Within rev-vdW-DF2, ordered Ga0.875Al0.125Te0.25Se0.75 (P3m1, No. 156) (at 6 GPa) is found to have a theoretical minimum direct energy gap of 0.761 eV. InCd2SbO6 (R3, No. 146) (uniaxial strain ε = +0.75% along [0001]) was studied in HSE06 hybrid DFT, where its theoretical minimum direct energy gap equals 2.375 eV, its directionally averaged hole effective mass (harmonic mean) equals 2.295 m₀, its E_strained − E_unstrained equals 0.280 meV per atom and its uniaxial stress (tension positive) equals 1.131 GPa. PdCaO3 (P63mc, No. 186) was studied in DFT (PBEsol), where its theoretical minimum direct energy gap equals 1.591 eV. ordered Cd0.1Hg0.1Zn0.8Se0.6Te0.4 (C2, No. 5) was studied in HSE06 hybrid DFT, where its theoretical minimum direct energy gap equals 1.471 eV. Within HSE06+D3(BJ), TiSHCl (R3m, No. 160) (same cell size and shape as ZrSHCl) is found to have a theoretical minimum direct energy gap of 1.883 eV. Within PBEsol0, SnGeSc4S8 (R3m) is found to have a theoretical minimum direct energy gap of 2.316 eV. SnZrS4 (P-4m2, No. 115) (uniaxial strain ε = -1% along [001]) was studied in SCAN0, where its theoretical minimum direct energy gap equals 2.717 eV. Within HSE06 hybrid DFT, RbBr3 (R-3m) is found to have a theoretical minimum direct energy gap of 3.669 eV, a second-order elastic constant C11 of 7.67 GPa, a second-order elastic constant C12 of 5.80 GPa, a second-order elastic constant C13 of 6.60 GPa, a second-order elastic constant C33 of 14.33 GPa and a second-order elastic constant C44 of 0.18 GPa. Sn2K2O5 (C2/m, No. 12) was studied in HSE06 hybrid DFT, where its theoretical minimum direct energy gap equals 2.941 eV and its median of the optical transition energies equals 10.22 eV. AgCaTeI (R-3m, No. 166) was studied in rev-vdW-DF2, where its theoretical minimum direct energy gap equals 1.841 eV. Within GW (G0W0 from PBEsol), PbAg2SiO4 (I-4, No. 82) (at 12 GPa) is found to have a theoretical minimum direct energy gap of 2.183 eV. Within HSE06+D3(BJ), C6H6N2O2Te (P-1) is found to have a theoretical minimum direct energy gap of 3.045 eV and a directionally averaged hole effective mass (harmonic mean) of 2.098 m₀. Within HSE06+D3, C26H10F2N4S2 (P-1) (at 3 GPa) is found to have a theoretical minimum direct energy gap of 0.971 eV. Within HSE06 hybrid DFT, Li3PSSe3 (Cm, No. 8) is found to have a theoretical minimum direct energy gap of 3.167 eV and a directionally averaged hole effective mass (harmonic mean) of 1.076 m₀. Within HSE06+D3, C4Cl3CoO4Si (R3) (-1.5% uniaxial strain along [11-20]) is found to have a theoretical minimum direct energy gap of 5.432 eV, an E_strained − E_unstrained of 0.119 meV per atom and a uniaxial stress (tension positive) of -0.057 GPa. ordered GeS0.2Se0.4Te0.4 (R-3m, No. 166) (at 4 GPa) was studied in HSE06 hybrid DFT (remark: doubtful: the k-points may have missed a band edge, or a crossing of bands), where its theoretical minimum direct energy gap equals 0.262 eV.